First-principles data

crystal	case	theory	remark	result
N grain-boundary diffusion in the (10-13)[1-210] symmetric tilt GB of HCP Ru	-	r²SCAN	this method missed its lab check	migration activation energy Em of the N interstitial along [1-210] 1.35 eV; migration activation energy Em of the N interstitial along [30-3-2] 2.21 eV
a-InGaZnO₄ surface at a coverage of 6.9 OH/nm²	band of the O-H stretch of OH bonded to Ga (one mode per cell) at the reacting site after the step O-SiH2(NEt2)* + H2O → O-SiH2(OH)* + HNEt2 (earlier: SiH2(NEt2)2 binds at O-H and loses NEt2 as HNEt2), lateral cell size 1.2 nm²	rev-vdW-DF2	one small patch, and a learned potential made the glass; the product may have lower forms	mean bond length ⟨r⟩ of the stretching bonds 0.973 angstrom